Simulation summary

## Rb4SSe (space group P4/mmm)
PBEsol results
remark: without LO-TO splitting
top zone-centre optical mode: 157 1/cm

## Ni3In2Ge (space group P6/mmm), (11-20)-plane biaxial strain: -2.4%
PBEsol results
remark: without LO-TO splitting
top zone-centre optical mode: 319 1/cm

## TiSn2S6 (space group P-31m)
HSE06+D3(BJ) results
remark: without LO-TO splitting
top zone-centre optical mode: 369 1/cm

## Sr2ZnTe2F2 (space group P-4m2)
PBEsol results
remark: without LO-TO splitting
top zone-centre optical mode: 273 1/cm